Co3Ni2Si10 (C2/m) by DFT-PBEsol => electronic DOS in a window of about ±0.4 eV centered on the Fermi energy 0.212 states/eV per atom, GH 82.61 GPa, VRH Young's modulus 216.0 GPa, ν_VRH 0.307, polycrystalline P-wave velocity 7.670 km s⁻¹, isotropic aggregate VS 4.045 km s⁻¹
HfPtSi2 (Pmn21), +3% biaxial strain in the (100) plane by PET-OMat-S (machine-learned potential) => strain-induced change in total energy 11.05 meV/atom, average in-plane normal stress (+ tensile, − compressive) 2.140 GPa